DFT (r2SCAN) gives the neutral Ag vacancy (site 4 of 5) in Mg3Ag12Al (P4/mmm) (32 atoms per supercell) a density of states within about 0.4 eV of the Fermi energy of 0.289 states/eV per atom.
PET-OMat-S (machine-learned potential) gives HfNbSn (I4/mmm) a mean atomic volume of 21.2 A^3/atom.
vdW-DF3-opt1 predicts that the (001) surface of SrPtIn (P213) (10.5 Å film) has a workfunction of 3.76 eV.
hybrid DFT (HSE06) gives the (001) surface plane of CaMgIn (P4/nmm) (16.4 Å thick layer) a calculated band gap of 0.00 eV.
hybrid DFT (HSE06) predicts that SrCa3Ge2O8 (Amm2) has a density of 4.753 g/cm3, a mean nearest-neighbor separation of 2.007 Å, an a-axis length of 5.319 Å, a b-axis lattice constant of 5.318 Å, a cell length c of 11.89 Å and an average distance from Ca to its 9 nearest neighbors of 2.570 Å.
DFT (PBEsol) gives the (110) surface plane of NbIr5Ga4 (P4/mmm) (4.2 Å thick layer) a workfunction of 4.95 eV.
HSE12s predicts that the (010) surface plane of Sr2Ag2In (C2/c) (6.1 Å thick layer) (remark: doubtful: it includes the strain energy of another functional's geometry) has a surface formation energy of 0.65 J/m2.
rev-vdW-DF2 predicts that Sc2TiRu3Si3 (Amm2) (remark: doubtful: it includes the strain energy of another functional's geometry) has an E_f of -0.89 eV per atom.
hybrid DFT (HSE06) predicts that Cs substituting for K in KH3O2 (P21/c) (1 in 8) has a substitution energy E_sub of 0.28 eV.
DFT (PBEsol) gives the neutral Mg vacancy in BaMgAuZn (R3m) (32-atom supercell, referenced to the pure elements) a formation energy E_f of 1.05 eV.
DFT (LDA) gives Hf at the Nb position in NbCu2 (P6/mmm) (1/12 substitution) (remark: doubtful: it includes the strain energy of another functional's geometry) a substitution energy E_sub of -0.61 eV.
hybrid DFT (HSE06) predicts that Fe at the Cr position in CrAl3 (I4/mmm) (1/8 substitution) has a substitution energy E_sub of 0.36 eV.